With r2SCAN meta-GGA, we obtain for ZrPdSn (space group P63/mmc) a formation energy per atom of -0.71 eV/atom.
With optB88-vdW, we obtain for a (100) film of AuCu2In4 (about 11 Å thick (on the ordered crystal's own axes), with Sn for the outermost In) a density of states within about 0.2 eV of the Fermi energy of 0.420 states/eV per atom.
With r2SCAN meta-GGA, we obtain for a substitutional niobium impurity at the vanadium site (Nb_V) in UV2O6 (space group P-31m) (16.7% Nb substitution) (remark: doubtful) a density of states within about 0.4 eV of the Fermi energy of 0.262 states/eV per atom and an electron spin polarization in an energy window around EF of 99.65 %.
Calculations on a neutral nickel vacancy defect (VNi) (next to 4 Co, 4 Fe and 4 Ni) in FeCo2PtNi4 (space group Pmmm) (simulation box of 32 atoms) with optB86b-vdW yield a density of states within about 0.4 eV of the Fermi energy of 1.206 states/eV per atom, an electron spin polarization in an energy window around EF of -56.02 %, a net spin magnetisation per cell of 36.08 μB and a highest spin magnetic moment among all atomic sites of 2.737 μB.